Computed values

crystal  symmetry  method  energy relative to the composition-weighted average of HfTiO₄ and HfZrO₄ in their P21 forms [meV atom⁻¹]
Hf2ZrTiO8  P1  MACE-MPA-0 (machine-learned potential)  -9.673